Fe5Co4Ni (space group P4/mmm) was studied in EAM (force field), where its elastic constant C44 equals 123.7 GPa, its polycrystalline Poisson's ratio ν (Hill average) equals 0.340, its longitudinal sound velocity vl (polycrystalline) equals 5.558 km s⁻¹, its aggregate shear-wave velocity VS equals 2.740 km s⁻¹ and its elastic Debye temperature θD equals 406.9 K. Within PET-MAD-S 1.6 (machine-learned potential), ordered Sn1.5Ge1.5N4 (space group R3, rhombohedral) is found to have an elastic constant C44 of 60.51 GPa, a polycrystalline Poisson's ratio ν (Hill average) of 0.305, a Vickers hardness (empirical model) of 10.09 GPa, a longitudinal sound velocity vl (polycrystalline) of 6.212 km s⁻¹, an aggregate shear-wave velocity VS of 3.290 km s⁻¹ and an elastic Debye temperature θD of 463.5 K. HgPd3 (space group Pm-3m, cubic) was studied in GGA-PBE, where its elastic constant C44 equals 53.77 GPa, its polycrystalline Poisson's ratio ν (Hill average) equals 0.391, its longitudinal sound velocity vl (polycrystalline) equals 3.801 km s⁻¹, its aggregate shear-wave velocity VS equals 1.607 km s⁻¹ and its elastic Debye temperature θD equals 211.5 K. Ba3CaN2O (space group P4/mmm, tetragonal) was studied in MACE-MPA-0 (machine-learned potential), where its elastic constant C44 equals 20.05 GPa, its polycrystalline Poisson's ratio ν (Hill average) equals 0.301, its longitudinal sound velocity vl (polycrystalline) equals 4.070 km s⁻¹, its aggregate shear-wave velocity VS equals 2.171 km s⁻¹ and its elastic Debye temperature θD equals 247.4 K. Within SevenNet-0 (machine-learned potential), HgSeTe2Zn2 (space group P3m1, trigonal) is found to have an elastic constant C44 of 11.89 GPa, a polycrystalline Poisson's ratio ν (Hill average) of 0.356, a longitudinal sound velocity vl (polycrystalline) of 3.085 km s⁻¹, an aggregate shear-wave velocity VS of 1.457 km s⁻¹ and an elastic Debye temperature θD of 157.4 K. CoFeMn (space group I4mm, tetragonal) was studied in MACE-MPA-0 (machine-learned potential), where its elastic constant C44 equals 126.6 GPa, its polycrystalline Poisson's ratio ν (Hill average) equals 0.214, its longitudinal sound velocity vl (polycrystalline) equals 4.649 km s⁻¹, its aggregate shear-wave velocity VS equals 2.803 km s⁻¹ and its elastic Debye temperature θD equals 412.5 K. Within PET-OMat-S+D3(BJ) (machine-learned potential), BaCaO6Zr2 (space group P4/mmm, tetragonal) is found to have an elastic constant C44 of 54.87 GPa. CoIr2Si6 (space group P-3m1, trigonal) was studied in PET-OMat-S (machine-learned potential), where its elastic constant C44 equals 57.97 GPa, its polycrystalline Poisson's ratio ν (Hill average) equals 0.381, its longitudinal sound velocity vl (polycrystalline) equals 5.492 km s⁻¹, its aggregate shear-wave velocity VS equals 2.412 km s⁻¹ and its elastic Debye temperature θD equals 330.9 K. LaMg2Al3 (space group P6/mmm) (on the lattice of LaPd2Al3) was studied in MACE-MPA-0 (machine-learned potential), where its elastic constant C44 equals 71.39 GPa, its polycrystalline Poisson's ratio ν (Hill average) equals 0.262, its longitudinal sound velocity vl (polycrystalline) equals 6.913 km s⁻¹, its aggregate shear-wave velocity VS equals 3.924 km s⁻¹ and its elastic Debye temperature θD equals 486.5 K. Within MACE-MPA-0 (machine-learned potential), PtPdNi2 (space group R3m) is found to have an elastic constant C44 of 62.85 GPa, a polycrystalline Poisson's ratio ν (Hill average) of 0.337, a longitudinal sound velocity vl (polycrystalline) of 4.828 km s⁻¹, an aggregate shear-wave velocity VS of 2.394 km s⁻¹ and an elastic Debye temperature θD of 336.0 K. Within PET-MAD-S 1.6 (machine-learned potential), ordered Cs0.5K0.5F (space group P4/mmm, tetragonal) is found to have an elastic constant C44 of 6.29 GPa. Within GGA-PBEsol, Bi4Se3 (space group R-3m, rhombohedral) is found to have an elastic constant C44 of 29.85 GPa, a polycrystalline Poisson's ratio ν (Hill average) of 0.292, a longitudinal sound velocity vl (polycrystalline) of 2.862 km s⁻¹, an aggregate shear-wave velocity VS of 1.551 km s⁻¹ and an elastic Debye temperature θD of 166.6 K. Within GGA-PBEsol, AsGaIn2P2 (space group P3m1, trigonal) is found to have an elastic constant C44 of 29.40 GPa, a polycrystalline Poisson's ratio ν (Hill average) of 0.283, a Vickers hardness (empirical model) of 5.027 GPa, a longitudinal sound velocity vl (polycrystalline) of 4.728 km s⁻¹, an aggregate shear-wave velocity VS of 2.599 km s⁻¹ and an elastic Debye temperature θD of 297.0 K. Al4P3N (space group P-43m) was studied in r²SCAN, where its elastic constant C44 equals 81.14 GPa, its polycrystalline Poisson's ratio ν (Hill average) equals 0.257, its Vickers hardness (empirical model) equals 9.544 GPa, its longitudinal sound velocity vl (polycrystalline) equals 8.676 km s⁻¹, its aggregate shear-wave velocity VS equals 4.962 km s⁻¹ and its elastic Debye temperature θD equals 633.8 K. ordered HgS0.4Se0.6 (space group I-4m2, tetragonal) was studied in PET-OMat-S (machine-learned potential), where its elastic constant C44 equals 22.55 GPa, its polycrystalline Poisson's ratio ν (Hill average) equals 0.342, its longitudinal sound velocity vl (polycrystalline) equals 2.918 km s⁻¹, its aggregate shear-wave velocity VS equals 1.430 km s⁻¹ and its elastic Debye temperature θD equals 155.2 K. ScAsSe2Te (space group R3m) was studied in PET-OMat-S+D3(BJ) (machine-learned potential), where its elastic constant C44 equals 37.67 GPa and its polycrystalline Poisson's ratio ν (Hill average) equals 0.237. CHfMoN (space group P3m1, trigonal) was studied in MACE-MPA-0 (machine-learned potential) (remark: doubtful: it relaxed to a cell whose proportions differ from the given one's by over 8%), where its elastic constant C44 equals 108.2 GPa. Ga2InSb3 (space group P3m1, trigonal) was studied in PET-MAD-S 1.6 (machine-learned potential), where its elastic constant C44 equals 22.21 GPa, its polycrystalline Poisson's ratio ν (Hill average) equals 0.266, its Vickers hardness (empirical model) equals 3.767 GPa, its longitudinal sound velocity vl (polycrystalline) equals 3.758 km s⁻¹, its aggregate shear-wave velocity VS equals 2.122 km s⁻¹ and its elastic Debye temperature θD equals 223.8 K. AlIn2NSb2 (space group I-4m2, tetragonal) was studied in PET-MAD-S 1.6 (machine-learned potential), where its elastic constant C44 equals 34.10 GPa, its polycrystalline Poisson's ratio ν (Hill average) equals 0.328, its Vickers hardness (empirical model) equals 3.792 GPa, its longitudinal sound velocity vl (polycrystalline) equals 4.195 km s⁻¹, its aggregate shear-wave velocity VS equals 2.123 km s⁻¹ and its elastic Debye temperature θD equals 240.6 K. C2TaV (space group P4/mmm, tetragonal) was studied in SevenNet-l3i5 (machine-learned potential), where its elastic constant C44 equals 105.3 GPa, its polycrystalline Poisson's ratio ν (Hill average) equals 0.294, its longitudinal sound velocity vl (polycrystalline) equals 7.140 km s⁻¹, its aggregate shear-wave velocity VS equals 3.857 km s⁻¹ and its elastic Debye temperature θD equals 587.4 K. Ni9PdPt2 (space group P4/mmm, tetragonal) was studied in PET-OMat-S (machine-learned potential), where its elastic constant C44 equals 115.0 GPa. Within PBE+D3(BJ), GaInSeTe (space group P-6m2, hexagonal) (remark: doubtful) is found to have an elastic constant C44 of 8.84 GPa and a polycrystalline Poisson's ratio ν (Hill average) of 0.272. ordered Sn0.0625Ge0.0625Si0.875 (space group P-42m, tetragonal) was studied in PET-OMat-S (machine-learned potential), where its elastic constant C44 equals 67.25 GPa. InO6SbSr2 (space group P4/mmm, tetragonal) (constrained to the Ba2InSbO6 lattice) was studied in GGA-PBEsol, where its elastic constant C44 equals 11.20 GPa and its polycrystalline Poisson's ratio ν (Hill average) equals 0.349. Ag4Ni (space group C2/m, monoclinic) was studied in SevenNet-0 (machine-learned potential), where its elastic constant C44 equals 24.29 GPa, its maximum phonon frequency at Γ (simulation cell) equals 189.4 cm-1, its polycrystalline Poisson's ratio ν (Hill average) equals 0.424, its longitudinal sound velocity vl (polycrystalline) equals 3.433 km s⁻¹, its aggregate shear-wave velocity VS equals 1.246 km s⁻¹ and its elastic Debye temperature θD equals 165.3 K. HgCd3S2Se2 (space group P3m1) was studied in MACE-MPA-0 (machine-learned potential), where its elastic constant C44 equals 11.96 GPa, its polycrystalline Poisson's ratio ν (Hill average) equals 0.353, its longitudinal sound velocity vl (polycrystalline) equals 3.353 km s⁻¹, its aggregate shear-wave velocity VS equals 1.598 km s⁻¹ and its elastic Debye temperature θD equals 175.3 K. Within LDA, BiSbTe3 (space group R3m, rhombohedral) is found to have an elastic constant C44 of 36.52 GPa. Na2SeSiZn2 (space group P4mm, tetragonal) was studied in PET-OMAD-S (machine-learned potential), where its elastic constant C44 equals 5.62 GPa. As measured, Se (P3121) has a C44 of 14.8 GPa (trigonal, single crystal, 298 K), a Poisson's ratio of 0.27, a longitudinal speed of sound of 3350 m/s (293 K) and a Debye temperature of 150 K (hexagonal, determined at low temperature). As measured, Se (amorphous) has a transverse speed of sound of 0.96 km/s (290 K). Within PET-OMat-S (machine-learned potential), gray Se is found to have an elastic constant C44 of 10.90 GPa, a polycrystalline Poisson's ratio ν (Hill average) of 0.203, a longitudinal sound velocity vl (polycrystalline) of 1.951 km s⁻¹, an aggregate shear-wave velocity VS of 1.191 km s⁻¹ and an elastic Debye temperature θD of 126.3 K. YSc2InP4 (space group I4/mmm) was studied in PET-MAD-S 1.6 (machine-learned potential), where its elastic constant C44 equals 35.68 GPa, its polycrystalline Poisson's ratio ν (Hill average) equals 0.275, its longitudinal sound velocity vl (polycrystalline) equals 6.080 km s⁻¹, its aggregate shear-wave velocity VS equals 3.389 km s⁻¹ and its elastic Debye temperature θD equals 409.6 K. alpha-cristobalite GeO2 was studied in SevenNet-l3i5 (machine-learned potential), where its elastic constant C44 equals 40.73 GPa. Measurements on Cu2O (Pn-3m) find a C44 of 12.1 GPa (pulse-echo), a Poisson's ratio of 0.453 (Cu2O type, 293 K, Hill average from single-crystal elastic constants, ultrasonic pulse), a longitudinal speed of sound of 4.5 km/s (single crystal) and a Debye temperature of 188 K (cuprite, 298 K). Within LDA, Cu2O (space group Pn-3m) is found to have an elastic constant C44 of 1.45 GPa, a polycrystalline Poisson's ratio ν (Hill average) of 0.490, a longitudinal sound velocity vl (polycrystalline) of 4.849 km s⁻¹, an aggregate shear-wave velocity VS of 0.680 km s⁻¹ and an elastic Debye temperature θD of 100.6 K.